Simulation summary

r2SCAN predicts that L12 Al₃Hf in Pm3̄m has a volume-normalized absorption cross section of a small nanosphere in water (400–700 nm) of 16 μm²/μm³ and a volume-normalized absorption cross section of a small nanosphere in water (700–1350 nm) of 4.8 μm²/μm³.
r2SCAN predicts that MnMoNbTi in F4̄3m has a volume-normalized absorption cross section of a small nanosphere in water (400–700 nm) of 12 μm²/μm³ and a volume-normalized absorption cross section of a small nanosphere in water (700–1350 nm) of 3.4 μm²/μm³.
r2SCAN+rVV10 predicts that Bi₄Au₃AgBa₂ in P4̄m2 has a volume-normalized absorption cross section of a small nanosphere in water (400–700 nm) of 15 μm²/μm³ and a volume-normalized absorption cross section of a small nanosphere in water (700–1350 nm) of 6.5 μm²/μm³.
r2SCAN gives La3Mg2Al in P-3m1 a volume-normalized absorption cross section of a small nanosphere in water (400–700 nm) of 16 μm²/μm³ and a volume-normalized absorption cross section of a small nanosphere in water (700–1350 nm) of 4.2 μm²/μm³.
r2SCAN predicts that BiMg₅La₆ in Cmmm has a volume-normalized absorption cross section of a small nanosphere in water (400–700 nm) of 20 μm²/μm³ and a volume-normalized absorption cross section of a small nanosphere in water (700–1350 nm) of 4.5 μm²/μm³.
r2SCAN gives PdAg3 in Pmmn a volume-normalized absorption cross section of a small nanosphere in water (400–700 nm) of 28 μm²/μm³ and a volume-normalized absorption cross section of a small nanosphere in water (700–1350 nm) of 5.2 μm²/μm³.
r2SCAN predicts that Y2CSb in R-3m has a volume-normalized absorption cross section of a small nanosphere in water (400–700 nm) of 26 μm²/μm³ and a volume-normalized absorption cross section of a small nanosphere in water (700–1350 nm) of 6.1 μm²/μm³.
r2SCAN gives SnIn₈La₂ in P4/mmm a volume-normalized absorption cross section of a small nanosphere in water (400–700 nm) of 14 μm²/μm³ and a volume-normalized absorption cross section of a small nanosphere in water (700–1350 nm) of 3.0 μm²/μm³.
r2SCAN gives In₃Ir₂Zr₃ in P6̄2m a volume-normalized absorption cross section of a small nanosphere in water (400–700 nm) of 13 μm²/μm³ and a volume-normalized absorption cross section of a small nanosphere in water (700–1350 nm) of 4.1 μm²/μm³.
r2SCAN predicts that GaZn₂Zr in P4/mmm has a volume-normalized absorption cross section of a small nanosphere in water (400–700 nm) of 11 μm²/μm³ and a volume-normalized absorption cross section of a small nanosphere in water (700–1350 nm) of 7.5 μm²/μm³.
r2SCAN gives Zn₃LaSi₂ in C2/m a volume-normalized absorption cross section of a small nanosphere in water (400–700 nm) of 12 μm²/μm³ and a volume-normalized absorption cross section of a small nanosphere in water (700–1350 nm) of 4.2 μm²/μm³.
r2SCAN predicts that ZnNi₂Sr in R3m has a volume-normalized absorption cross section of a small nanosphere in water (400–700 nm) of 17 μm²/μm³ and a volume-normalized absorption cross section of a small nanosphere in water (700–1350 nm) of 6.6 μm²/μm³.
r2SCAN predicts that AlV₈Ta₃ in P3m1 has a volume-normalized absorption cross section of a small nanosphere in water (400–700 nm) of 10 μm²/μm³ and a volume-normalized absorption cross section of a small nanosphere in water (700–1350 nm) of 3.7 μm²/μm³.
r2SCAN predicts that Ba2SrGe2 in C2/c has a volume-normalized absorption cross section of a small nanosphere in water (400–700 nm) of 14 μm²/μm³ and a volume-normalized absorption cross section of a small nanosphere in water (700–1350 nm) of 4.3 μm²/μm³.
r2SCAN predicts that Cu₄PdSr₂Ge₃ in P4̄m2 has a volume-normalized absorption cross section of a small nanosphere in water (400–700 nm) of 27 μm²/μm³ and a volume-normalized absorption cross section of a small nanosphere in water (700–1350 nm) of 6.8 μm²/μm³.
r2SCAN predicts that Al₂Cu₄MgLa in R3̄m has a volume-normalized absorption cross section of a small nanosphere in water (400–700 nm) of 20 μm²/μm³ and a volume-normalized absorption cross section of a small nanosphere in water (700–1350 nm) of 4.9 μm²/μm³.
r2SCAN predicts that PtIrTiMg in I4̄m2 has a volume-normalized absorption cross section of a small nanosphere in water (400–700 nm) of 12 μm²/μm³ and a volume-normalized absorption cross section of a small nanosphere in water (700–1350 nm) of 4.3 μm²/μm³.
r2SCAN gives Zr2Nb2Au in I4/mmm a volume-normalized absorption cross section of a small nanosphere in water (400–700 nm) of 14 μm²/μm³ and a volume-normalized absorption cross section of a small nanosphere in water (700–1350 nm) of 4.3 μm²/μm³.
r2SCAN+rVV10 gives Y₈Te₃Se₃S in R3̄m a volume-normalized absorption cross section of a small nanosphere in water (400–700 nm) of 34 μm²/μm³ and a volume-normalized absorption cross section of a small nanosphere in water (700–1350 nm) of 7.7 μm²/μm³.
r2SCAN predicts that Ga₃Zn₄CuLa₂ in P4̄m2 has a volume-normalized absorption cross section of a small nanosphere in water (400–700 nm) of 16 μm²/μm³ and a volume-normalized absorption cross section of a small nanosphere in water (700–1350 nm) of 6.1 μm²/μm³.
r2SCAN predicts that Al₃ZnZr₃Ge₂ in P6̄2m has a volume-normalized absorption cross section of a small nanosphere in water (400–700 nm) of 9.1 μm²/μm³ and a volume-normalized absorption cross section of a small nanosphere in water (700–1350 nm) of 3.9 μm²/μm³.
r2SCAN predicts that Cd₂BaF₇ in I4/mmm has a volume-normalized absorption cross section of a small nanosphere in water (400–700 nm) of 2.3 μm²/μm³ and a volume-normalized absorption cross section of a small nanosphere in water (700–1350 nm) of 14 μm²/μm³.
r2SCAN gives Sr2Pd6GeSb in C2/m a volume-normalized absorption cross section of a small nanosphere in water (400–700 nm) of 19 μm²/μm³ and a volume-normalized absorption cross section of a small nanosphere in water (700–1350 nm) of 7.5 μm²/μm³.
r2SCAN predicts that Al₂Ba in Fd3̄m has a volume-normalized absorption cross section of a small nanosphere in water (400–700 nm) of 17 μm²/μm³ and a volume-normalized absorption cross section of a small nanosphere in water (700–1350 nm) of 4.6 μm²/μm³.
r2SCAN gives Sn₃Sc₅ in P6₃/mcm a volume-normalized absorption cross section of a small nanosphere in water (400–700 nm) of 19 μm²/μm³ and a volume-normalized absorption cross section of a small nanosphere in water (700–1350 nm) of 4.1 μm²/μm³.
r2SCAN gives Cu₁₃Ba in Fm3̄c a volume-normalized absorption cross section of a small nanosphere in water (400–700 nm) of 22 μm²/μm³ and a volume-normalized absorption cross section of a small nanosphere in water (700–1350 nm) of 4.1 μm²/μm³.
r2SCAN predicts that Zr₄SiAs in P4/mcc has a volume-normalized absorption cross section of a small nanosphere in water (400–700 nm) of 14 μm²/μm³ and a volume-normalized absorption cross section of a small nanosphere in water (700–1350 nm) of 4.4 μm²/μm³.
r2SCAN predicts that RhIrPt in I4mm has a volume-normalized absorption cross section of a small nanosphere in water (400–700 nm) of 7.3 μm²/μm³ and a volume-normalized absorption cross section of a small nanosphere in water (700–1350 nm) of 1.6 μm²/μm³.
r2SCAN predicts that PtPdV₆ in Pm3̄ has a volume-normalized absorption cross section of a small nanosphere in water (400–700 nm) of 11 μm²/μm³ and a volume-normalized absorption cross section of a small nanosphere in water (700–1350 nm) of 2.6 μm²/μm³.
r2SCAN predicts that Au₂Ag₃La₃ in P6̄2m has a volume-normalized absorption cross section of a small nanosphere in water (400–700 nm) of 27 μm²/μm³ and a volume-normalized absorption cross section of a small nanosphere in water (700–1350 nm) of 7.0 μm²/μm³.
r2SCAN predicts that In₄AgPt₃Ba₂ in P4̄m2 has a volume-normalized absorption cross section of a small nanosphere in water (400–700 nm) of 27 μm²/μm³ and a volume-normalized absorption cross section of a small nanosphere in water (700–1350 nm) of 5.6 μm²/μm³.
r2SCAN predicts that Al₃Co₃Si in R3̄m has a volume-normalized absorption cross section of a small nanosphere in water (400–700 nm) of 24 μm²/μm³ and a volume-normalized absorption cross section of a small nanosphere in water (700–1350 nm) of 8.0 μm²/μm³.